Simulation summary

| Formula | Case | Theory | Remark | Result |
|---|---|---|---|---|
| a-SiO₂ (4.1 OH/nm²) | reaction (O)2Zr(C5H5)(NMe2)* + H2O → (O)2Zr(C5H5)(OH)* + HNMe2 (co-reactant's ligand exchange; following O-H* + ZrCp(NMe2)3 → O-Zr(C5H5)(NMe2)2* + HNMe2 and then O-H* + O-Zr(C5H5)(NMe2)2* → (O)2Zr(C5H5)(NMe2)* + HNMe2; the grafted Zr is bonded to two O of the surface), 1.45 nm² supercell | transition-state theory on r2SCAN+rVV10 | this method missed its lab check on barriers; a higher saddle may lie on the way; one patch of a glass that a learned potential made; the reference surface relaxed to a lower form | lg(r/s⁻¹) per vacant site for reaction from the gas phase at 100 °C and 1 Torr 3.5; lg(r/s⁻¹) per vacant site for reaction from the gas phase at 200 °C and 1 Torr 3.2; lg(r/s⁻¹) per vacant site for reaction from the gas phase at 300 °C and 1 Torr 2.9; lg(r/s⁻¹) per vacant site for reaction from the gas phase at 400 °C and 1 Torr 2.8; lg(k/s⁻¹) for passage over the barrier from the adsorbed state at 100 °C 4.1; lg(k/s⁻¹) for passage over the barrier from the adsorbed state at 200 °C 5.5 |
| (100) germanium with a 2×1 dimer reconstruction and every dimer atom singly Br-terminated | etch step H(g) → H (on the site's neighbour Ge), with the surface's Ge-Ge parted (the first reaction of H• near the Ge-Ge back bond of (*Ge)2(*GeBr)GeBr), 1.28 nm² surface cell | transition-state theory on RPBE//r2SCAN+rVV10 | r2SCAN+rVV10 missed its lab check on barriers; a lower path may exist; another bond may react more easily; semilocal DFT tends to lower or remove radicals' barriers; the saddle may be that of another motion | log10 of the rate of passage through the TS in s⁻¹ per free site from the gas-phase reactant at 1 Torr and 25 °C 1.4; log10 of the rate of passage through the TS in s⁻¹ per free site from the gas-phase reactant at 1 Torr and 250 °C 3.1; log10 of the rate of passage through the TS in s⁻¹ per free site from the gas-phase reactant at 1 Torr and 600 °C 4.0 |